ZnCdS2 [#8] / DFT-r2SCAN / formation energy -0.88 eV/atom
TiTl2I5Br [#107] / r2SCAN+rVV10 / formation energy -0.84 eV/atom
V2NaO6H [#15] / DFT-r2SCAN / formation energy -2.23 eV/atom
UFr2Cl6 [#164] / r2SCAN+U / formation energy -2.26 eV/atom